First-principles data

Crystal; Symmetry; Theory; Result
HfSiS; P4/nmm, tetragonal; r²SCAN; "phonon band centre 246 cm-1; Debye temperature θD from the average phonon frequency 471 K; largest phonon DOS gap 41 cm-1; ZPVE 45.7 meV atom⁻¹; isochoric specific heat capacity (298 K) 0.276 J g⁻¹ K⁻¹"
TaCo2B4; Immm, orthorhombic; r²SCAN; "upper limit of the phonon spectrum 830 cm-1; phonon band centre 446 cm-1; Debye temperature θD from the average phonon frequency 856 K; largest phonon DOS gap 66 cm-1; ZPVE 83.0 meV atom⁻¹; isochoric specific heat capacity (298 K) 0.347 J g⁻¹ K⁻¹"